Calculations on a two-dimensional (2D) nanosheet of orthorhombic plumbous oxide [Pmn21, no. 31] (layer number N = 1) with PBE+D3(BJ) yield a calculated band gap of 2.4 eV. Experiment gives bulk PbO (phase not stated) a band gap of 2.0 eV. With HSE06@PBE, we obtain for Cd3SeTe2 [P31m] a calculated band gap of 1.1 eV. Calculations on the (0001) facet of α-cobalt metal (film 18.1 angstroms in thickness) with PBEsol yield a calculated band gap of 0.0 eV. As measured, bulk Co (P63/mmc) has a band gap of 0 eV (a metal, no gap). With HSE06, we obtain for the (11-20) facet of trigonal AlGaInAs3 [P3m1, no. 156] (film 6.2 angstroms in thickness) a calculated band gap of 1.0 eV. Calculations on the (110) facet of tiemannite (mercury(II) selenide) (film 8.8 angstroms in thickness) with r2SCAN+D3(BJ) yield a calculated band gap of 0.8 eV. Experiment gives bulk HgSe (F-43m) a band gap of 0.0 eV (zero-gap material). With PW91, we obtain for the (11-20) facet of hexagonal Ti2ZrC [P63/mmc, no. 194] (film 6.1 angstroms in thickness) a calculated band gap of 0.0 eV. With PBE, we obtain for the (010) facet of orthorhombic CuNbZrLi [Pmm2, no. 25] (film 19.5 angstroms in thickness) a calculated band gap of 0.0 eV. With HSE06@PBE, we obtain for the (10-10) facet of wurtzite Si0.5Ge0.5 (H-passivated thin film, t = 13.6 Å) (remark: doubtful: the k-mesh, or the interpolation on it, may be too coarse) a calculated band gap of 1.3 eV. In experiments on Si0.5Ge0.5 (alloy, amorphous), the optical gap is 1.43 eV (film, hydrogenated a-Si,Ge:H, about 50 at.% Ge, magnetron sputtered, Tauc plot). Calculations on the (11-20) facet of hexagonal TiRbPBr2 [P-6m2, no. 187] (film 4.2 angstroms in thickness) with PBEsol yield a calculated band gap of 0.6 eV. Calculations on the (110) facet of tetragonal Ti4CN3 [P4/mmm, no. 123] (film 4.2 angstroms in thickness) with r2SCAN yield a calculated band gap of 0.0 eV. Calculations on hexagonal CaFCl [P63/mmc, no. 194] with HSE06@PBE yield a calculated band gap of 7.2 eV. Calculations on Pb3S2Se [P-3m1] with LAK yield a calculated band gap of 0.9 eV.